Computed values

Formula; Symmetry; System; Functional; Remark; Result
nickel palladium phosphide NiPdP; P-62m; DFT-r2SCAN optimised crystal structure; LAK + Boltzmann transport with a constant relaxation time; "the same calculation in r2SCAN missed its lab check on Hall coefficients for a constant mean free path; a component's sign depends on the scattering that is assumed"; "295 K ordinary Hall coeff. (low field, B along a, − for electrons, + for holes) 1.94 ×10⁻¹⁰ m³/C; low-field ordinary Hall coefficient R_H at 295 K for B ∥ c -1.96 ×10⁻¹⁰ m³/C; directionally averaged low-field Hall coefficient R_0 at T = 295 K 0.642 ×10⁻¹⁰ m³/C"
TiRh3; Pm-3m; r2SCAN structure; PBEsol + Boltzmann transport with a constant relaxation time; the same calculation in r2SCAN missed its lab check on Hall coefficients for a constant mean free path; ordinary Hall coefficient for ω_cτ ≪ 1 at 295 K (R_H < 0 for electrons) 2.00 ×10⁻¹⁰ m³/C
barium aluminum silicide BaAl2Si2; Pnma; at the r2SCAN equilibrium geometry, lattice constants ordered b < a < c; r²SCAN + SOC + Boltzmann transport with a constant relaxation time; "the same calculation in r2SCAN missed its lab check on Hall coefficients for a constant mean free path; its Fermi surface is small, so slight doping could change this greatly; the mean Hall coefficient's sign depends on the scattering that is assumed; so anisotropic that a polycrystal's value can lie far from the mean"; "295 K ordinary Hall coeff. (low field, B along a, − for electrons, + for holes) -8.79 ×10⁻¹⁰ m³/C; ordinary low-field Hall coefficient R_H for B ∥ b at 295 K (negative for electrons) -12.2 ×10⁻¹⁰ m³/C; low-field ordinary Hall coefficient R_H at 295 K for B ∥ c -72.1 ×10⁻¹⁰ m³/C; directionally averaged low-field Hall coefficient R_0 at T = 295 K -31.0 ×10⁻¹⁰ m³/C"
B2 YMg; Pm-3m; r2SCAN structure; r²SCAN + Boltzmann transport with a constant mean free path; "this method missed its lab check; the mean Hall coefficient's sign depends on the scattering that is assumed"; ordinary Hall coefficient for ω_cτ ≪ 1 at 295 K (R_H < 0 for electrons) 1.78 ×10⁻¹⁰ m³/C
barium antimonide BaSb2; P21/m; at the r2SCAN equilibrium geometry, lattice constants ordered b < a < c; r²SCAN + Boltzmann transport with a constant mean free path; "this method missed its lab check; without dispersion, so weakly bound layers or chains may lie too far apart; its Fermi surface is small, so slight doping could change this greatly"; directionally averaged low-field Hall coefficient R_0 at T = 295 K -194 ×10⁻¹⁰ m³/C
hexagonal RuZrAs; -; DFT-r2SCAN optimised crystal structure; r²SCAN + SOC + Boltzmann transport with a constant relaxation time; "the same calculation in r2SCAN missed its lab check on Hall coefficients for a constant mean free path; so anisotropic that a polycrystal's value can lie far from the mean"; "295 K ordinary Hall coeff. (low field, B along a, − for electrons, + for holes) -1.38 ×10⁻¹⁰ m³/C; low-field ordinary Hall coefficient R_H at 295 K for B ∥ c 20.6 ×10⁻¹⁰ m³/C; directionally averaged low-field Hall coefficient R_0 at T = 295 K 5.96 ×10⁻¹⁰ m³/C"
lutetium telluride Lu8Te; P-62m; DFT-r2SCAN optimised crystal structure; LAK + Boltzmann transport with a constant mean free path; "the same calculation in r2SCAN missed its lab check; a component's sign depends on the scattering that is assumed; so anisotropic that a polycrystal's value can lie far from the mean"; "295 K ordinary Hall coeff. (low field, B along a, − for electrons, + for holes) -4.29 ×10⁻¹⁰ m³/C; low-field ordinary Hall coefficient R_H at 295 K for B ∥ c 3.36 ×10⁻¹⁰ m³/C; directionally averaged low-field Hall coefficient R_0 at T = 295 K -1.74 ×10⁻¹⁰ m³/C"
lithium strontium germanide LiSr2Ge3; Pnnm; r2SCAN-relaxed structure, c < a < b; HSE06 + Boltzmann transport with a constant relaxation time; "the same calculation in r2SCAN missed its lab check on Hall coefficients for a constant mean free path; so anisotropic that a polycrystal's value can lie far from the mean; numerically unsure, as it hardly conducts in one direction"; "295 K ordinary Hall coeff. (low field, B along a, − for electrons, + for holes) 8.20 ×10⁻¹⁰ m³/C; ordinary low-field Hall coefficient R_H for B ∥ b at 295 K (negative for electrons) 15.7 ×10⁻¹⁰ m³/C; low-field ordinary Hall coefficient R_H at 295 K for B ∥ c 25.7 ×10⁻¹⁰ m³/C; directionally averaged low-field Hall coefficient R_0 at T = 295 K 16.5 ×10⁻¹⁰ m³/C"
intermetallic Ta6Zn7; R-3m; DFT-r2SCAN optimised crystal structure; HSE06 + Boltzmann transport with a constant relaxation time; the same calculation in r2SCAN missed its lab check on Hall coefficients for a constant mean free path; "295 K ordinary Hall coeff. (low field, B along a, − for electrons, + for holes) 8.48 ×10⁻¹⁰ m³/C; low-field ordinary Hall coefficient R_H at 295 K for B ∥ c -16.1 ×10⁻¹⁰ m³/C; directionally averaged low-field Hall coefficient R_0 at T = 295 K 0.274 ×10⁻¹⁰ m³/C"
Zr5InPb3; P63/mcm; r2SCAN structure; HSE06 + Boltzmann transport with a constant mean free path; "the same calculation in r2SCAN missed its lab check; so anisotropic that a polycrystal's value can lie far from the mean"; "295 K ordinary Hall coeff. (low field, B along a, − for electrons, + for holes) -1.89 ×10⁻¹⁰ m³/C; low-field ordinary Hall coefficient R_H at 295 K for B ∥ c -9.47 ×10⁻¹⁰ m³/C; directionally averaged low-field Hall coefficient R_0 at T = 295 K -4.42 ×10⁻¹⁰ m³/C"
yttrium osmium boride Y3Os8B6; Fmmm; structure optimized with r2SCAN, axes chosen so that c > b > a; r²SCAN + SOC + Boltzmann transport with a constant relaxation time; the same calculation in r2SCAN missed its lab check on Hall coefficients for a constant mean free path; "295 K ordinary Hall coeff. (low field, B along a, − for electrons, + for holes) 5.71 ×10⁻¹⁰ m³/C; ordinary low-field Hall coefficient R_H for B ∥ b at 295 K (negative for electrons) 7.65 ×10⁻¹⁰ m³/C; low-field ordinary Hall coefficient R_H at 295 K for B ∥ c -3.44 ×10⁻¹⁰ m³/C; directionally averaged low-field Hall coefficient R_0 at T = 295 K 3.31 ×10⁻¹⁰ m³/C"
anti-NiAs-type rhodium monoboride; -; DFT-r2SCAN optimised crystal structure; r²SCAN + SOC + Boltzmann transport with a constant relaxation time; "the same calculation in r2SCAN missed its lab check on Hall coefficients for a constant mean free path; a component's sign depends on the scattering that is assumed"; "295 K ordinary Hall coeff. (low field, B along a, − for electrons, + for holes) 3.08 ×10⁻¹⁰ m³/C; low-field ordinary Hall coefficient R_H at 295 K for B ∥ c 0.635 ×10⁻¹⁰ m³/C; directionally averaged low-field Hall coefficient R_0 at T = 295 K 2.27 ×10⁻¹⁰ m³/C"
iridium germanide Ir3Ge7; Im-3m; DFT-r2SCAN optimised crystal structure; HSE06 + Boltzmann transport with a constant mean free path; "the same calculation in r2SCAN missed its lab check; its Fermi surface is small, so slight doping could change this greatly"; ordinary Hall coefficient for ω_cτ ≪ 1 at 295 K (R_H < 0 for electrons) 362 ×10⁻¹⁰ m³/C
CoZn13; C2/m; r2SCAN structure, axes c < b < a; r²SCAN + Boltzmann transport with a constant mean free path; "this method missed its lab check; the bands' parts of the mean Hall coefficient nearly cancel, so unequal scattering could change even its sign"; directionally averaged low-field Hall coefficient R_0 at T = 295 K 1.72 ×10⁻¹⁰ m³/C
barium platinum germanide BaPtGe3; I4mm; DFT-r2SCAN optimised crystal structure; r²SCAN + SOC + Boltzmann transport with a constant relaxation time; "the same calculation in r2SCAN missed its lab check on Hall coefficients for a constant mean free path; a component's sign depends on the scattering that is assumed"; "295 K ordinary Hall coeff. (low field, B along a, − for electrons, + for holes) 2.78 ×10⁻¹⁰ m³/C; low-field ordinary Hall coefficient R_H at 295 K for B ∥ c 4.85 ×10⁻¹⁰ m³/C; directionally averaged low-field Hall coefficient R_0 at T = 295 K 3.47 ×10⁻¹⁰ m³/C"
platinum germanide Pt3Ge2; Cmcm; r2SCAN cell and atomic positions, with b > c > a; PBEsol + Boltzmann transport with a constant mean free path; "the same calculation in r2SCAN missed its lab check; a component's sign depends on the scattering that is assumed"; "295 K ordinary Hall coeff. (low field, B along a, − for electrons, + for holes) 0.662 ×10⁻¹⁰ m³/C; ordinary low-field Hall coefficient R_H for B ∥ b at 295 K (negative for electrons) -0.346 ×10⁻¹⁰ m³/C; low-field ordinary Hall coefficient R_H at 295 K for B ∥ c -1.15 ×10⁻¹⁰ m³/C; directionally averaged low-field Hall coefficient R_0 at T = 295 K -0.279 ×10⁻¹⁰ m³/C"
lutetium osmium boride LuOs3B2; P6/mmm; DFT-r2SCAN optimised crystal structure; r²SCAN + Boltzmann transport with a constant mean free path; "this method missed its lab check; the mean Hall coefficient's sign depends on the scattering that is assumed; the bands' parts of the mean Hall coefficient nearly cancel, so unequal scattering could change even its sign"; "295 K ordinary Hall coeff. (low field, B along a, − for electrons, + for holes) -0.113 ×10⁻¹⁰ m³/C; low-field ordinary Hall coefficient R_H at 295 K for B ∥ c 0.132 ×10⁻¹⁰ m³/C; directionally averaged low-field Hall coefficient R_0 at T = 295 K -0.031 ×10⁻¹⁰ m³/C"
scandium nickel germanide Sc9Ni5Ge8; Immm; structure optimized with r2SCAN, axes chosen so that c > b > a; PBEsol + Boltzmann transport with a constant relaxation time; "the same calculation in r2SCAN missed its lab check on Hall coefficients for a constant mean free path; a component's sign depends on the scattering that is assumed; may not be converged; so anisotropic that a polycrystal's value can lie far from the mean"; "295 K ordinary Hall coeff. (low field, B along a, − for electrons, + for holes) 7.16 ×10⁻¹⁰ m³/C; ordinary low-field Hall coefficient R_H for B ∥ b at 295 K (negative for electrons) 0.427 ×10⁻¹⁰ m³/C; low-field ordinary Hall coefficient R_H at 295 K for B ∥ c 0.031 ×10⁻¹⁰ m³/C; directionally averaged low-field Hall coefficient R_0 at T = 295 K 2.54 ×10⁻¹⁰ m³/C"
calcium indium nitride Ca4In2N; I41/amd; DFT-r2SCAN optimised crystal structure; r²SCAN + Boltzmann transport with a constant mean free path; "this method missed its lab check; so anisotropic that a polycrystal's value can lie far from the mean"; "295 K ordinary Hall coeff. (low field, B along a, − for electrons, + for holes) 17.8 ×10⁻¹⁰ m³/C; low-field ordinary Hall coefficient R_H at 295 K for B ∥ c 6.82 ×10⁻¹⁰ m³/C; directionally averaged low-field Hall coefficient R_0 at T = 295 K 14.2 ×10⁻¹⁰ m³/C"
iridium ditelluride; C2/m; crystal structure from r²SCAN, cell edges b, c, a in order of increasing length; LAK + Boltzmann transport with a constant relaxation time; "the same calculation in r2SCAN missed its lab check on Hall coefficients for a constant mean free path; so anisotropic that a polycrystal's value can lie far from the mean"; directionally averaged low-field Hall coefficient R_0 at T = 295 K -1.08 ×10⁻¹⁰ m³/C
yttrium rhodium silicide Y3Rh2Si3; Cmcm; structure optimized with r2SCAN, axes chosen so that c > b > a; r²SCAN + SOC + Boltzmann transport with a constant mean free path; "the same calculation in r2SCAN missed its lab check; the mean Hall coefficient's sign depends on the scattering that is assumed"; "295 K ordinary Hall coeff. (low field, B along a, − for electrons, + for holes) -5.17 ×10⁻¹⁰ m³/C; ordinary low-field Hall coefficient R_H for B ∥ b at 295 K (negative for electrons) -3.89 ×10⁻¹⁰ m³/C; low-field ordinary Hall coefficient R_H at 295 K for B ∥ c 1.73 ×10⁻¹⁰ m³/C; directionally averaged low-field Hall coefficient R_0 at T = 295 K -2.44 ×10⁻¹⁰ m³/C"
intermetallic Ni2NbSn; Fm-3m; DFT-r2SCAN optimised crystal structure; r²SCAN + Boltzmann transport with a constant relaxation time; "this method missed its lab check on Hall coefficients for a constant mean free path; the lattice has imaginary phonons at 295 K in one or more functionals"; ordinary Hall coefficient for ω_cτ ≪ 1 at 295 K (R_H < 0 for electrons) -2.86 ×10⁻¹⁰ m³/C
Li2IrIn; F-43m; r2SCAN structure; LAK + Boltzmann transport with a constant relaxation time; "the same calculation in r2SCAN missed its lab check on Hall coefficients for a constant mean free path; the mean Hall coefficient's sign depends on the scattering that is assumed"; ordinary Hall coefficient for ω_cτ ≪ 1 at 295 K (R_H < 0 for electrons) 0.501 ×10⁻¹⁰ m³/C
La3Ge3Cl2; C2/m; r2SCAN structure, axes b < c < a; r²SCAN + Boltzmann transport with a constant relaxation time; "this method missed its lab check on Hall coefficients for a constant mean free path; without dispersion, so weakly bound layers or chains may lie too far apart; the mean Hall coefficient's sign depends on the scattering that is assumed; so anisotropic that a polycrystal's value can lie far from the mean"; directionally averaged low-field Hall coefficient R_0 at T = 295 K -4.79 ×10⁻¹⁰ m³/C
RhBi3; Pnma; r2SCAN structure, axes b < a < c; LAK + Boltzmann transport with a constant relaxation time; "the same calculation in r2SCAN missed its lab check on Hall coefficients for a constant mean free path; without dispersion, so weakly bound layers or chains may lie too far apart; the mean Hall coefficient's sign depends on the scattering that is assumed; so anisotropic that a polycrystal's value can lie far from the mean"; "295 K ordinary Hall coeff. (low field, B along a, − for electrons, + for holes) -3.25 ×10⁻¹⁰ m³/C; ordinary low-field Hall coefficient R_H for B ∥ b at 295 K (negative for electrons) -0.618 ×10⁻¹⁰ m³/C; low-field ordinary Hall coefficient R_H at 295 K for B ∥ c 1.23 ×10⁻¹⁰ m³/C; directionally averaged low-field Hall coefficient R_0 at T = 295 K -0.879 ×10⁻¹⁰ m³/C"
HfSb; P213; r2SCAN structure; HSE06 + Boltzmann transport with a constant mean free path; "the same calculation in r2SCAN missed its lab check; the mean Hall coefficient's sign depends on the scattering that is assumed"; ordinary Hall coefficient for ω_cτ ≪ 1 at 295 K (R_H < 0 for electrons) 1.09 ×10⁻¹⁰ m³/C
intermetallic Hf2Ga; I4/mcm; DFT-r2SCAN optimised crystal structure; LAK + Boltzmann transport with a constant relaxation time; the same calculation in r2SCAN missed its lab check on Hall coefficients for a constant mean free path; "295 K ordinary Hall coeff. (low field, B along a, − for electrons, + for holes) 1.07 ×10⁻¹⁰ m³/C; low-field ordinary Hall coefficient R_H at 295 K for B ∥ c 5.76 ×10⁻¹⁰ m³/C; directionally averaged low-field Hall coefficient R_0 at T = 295 K 2.63 ×10⁻¹⁰ m³/C"
intermetallic ScCd7; Cmcm; r2SCAN cell and atomic positions, with b > c > a; LAK + Boltzmann transport with a constant relaxation time; "the same calculation in r2SCAN missed its lab check on Hall coefficients for a constant mean free path; the mean Hall coefficient's sign depends on the scattering that is assumed"; "295 K ordinary Hall coeff. (low field, B along a, − for electrons, + for holes) -2.05 ×10⁻¹⁰ m³/C; ordinary low-field Hall coefficient R_H for B ∥ b at 295 K (negative for electrons) -3.01 ×10⁻¹⁰ m³/C; low-field ordinary Hall coefficient R_H at 295 K for B ∥ c -3.78 ×10⁻¹⁰ m³/C; directionally averaged low-field Hall coefficient R_0 at T = 295 K -2.95 ×10⁻¹⁰ m³/C"
stage-1 rubidium graphite; -; structure optimized with r2SCAN, axes chosen so that c > b > a; HSE06 + Boltzmann transport with a constant relaxation time; "the same calculation in r2SCAN missed its lab check on Hall coefficients for a constant mean free path; so anisotropic that a polycrystal's value can lie far from the mean"; "295 K ordinary Hall coeff. (low field, B along a, − for electrons, + for holes) -7.65 ×10⁻¹⁰ m³/C; ordinary low-field Hall coefficient R_H for B ∥ b at 295 K (negative for electrons) 3.31 ×10⁻¹⁰ m³/C; low-field ordinary Hall coefficient R_H at 295 K for B ∥ c 2.46 ×10⁻¹⁰ m³/C; directionally averaged low-field Hall coefficient R_0 at T = 295 K -0.624 ×10⁻¹⁰ m³/C"
OsSi2; C2/m; r2SCAN structure, axes b < c < a; r²SCAN + SOC + Boltzmann transport with a constant mean free path; "the same calculation in r2SCAN missed its lab check; it has a gap, or nearly one, in some functional, so may be no metal; a component's sign depends on the scattering that is assumed; so anisotropic that a polycrystal's value can lie far from the mean"; directionally averaged low-field Hall coefficient R_0 at T = 295 K -5.76 ×10⁻¹⁰ m³/C
Ca2Pd2Cd; Immm; r2SCAN structure, axes a < b < c; r²SCAN + SOC + Boltzmann transport with a constant mean free path; the same calculation in r2SCAN missed its lab check; "295 K ordinary Hall coeff. (low field, B along a, − for electrons, + for holes) -0.136 ×10⁻¹⁰ m³/C; ordinary low-field Hall coefficient R_H for B ∥ b at 295 K (negative for electrons) -0.229 ×10⁻¹⁰ m³/C; low-field ordinary Hall coefficient R_H at 295 K for B ∥ c -0.814 ×10⁻¹⁰ m³/C; directionally averaged low-field Hall coefficient R_0 at T = 295 K -0.393 ×10⁻¹⁰ m³/C"
strontium iridium phosphide SrIrP; P213; DFT-r2SCAN optimised crystal structure; r²SCAN + Boltzmann transport with a constant relaxation time; this method missed its lab check on Hall coefficients for a constant mean free path; ordinary Hall coefficient for ω_cτ ≪ 1 at 295 K (R_H < 0 for electrons) 12.2 ×10⁻¹⁰ m³/C